Simulation summary

r²SCAN run on Mo₂SbS₂ (#11) finished: RMS Fermi velocity v_F,rms = 3.74 10⁵ m/s, unscreened plasma frequency along a = 1.40 eV, Drude plasma frequency for E ∥ b = 4.02 eV, ħω_p,c = 1.69 eV
r2SCAN+rVV10 run on CuNiS₂ (copper nickel sulfide) (#156) finished: B_0 = 102 GPa
r²SCAN run on ZrTa₂C₂ (zirconium tantalum carbide) (#166) finished: B_0 = 252 GPa
HSE06 run on SiSe (Cmc21) finished: calculated lowest direct bandgap = 1.14 eV
r2SCAN+rVV10 run on Bi₃VO₇ (bismuth vanadium oxide) (#2), (001)-oriented surface finished: specific surface energy = 0.51 J m⁻²
r²SCAN run on ScTcAl (Imma) finished: density = 5.53 g/cm³, formation energy ΔE_cp relative to the most competing phases = -12 meV/atom, N(E_F) = 0.70 per eV per atom
r²SCAN run on Fe₇Ni intermetallic (#229) finished: B_0 = 193 GPa
r²SCAN run on Sc₄RhZn intermetallic (#216) finished: net spin moment = 0.00 μB/atom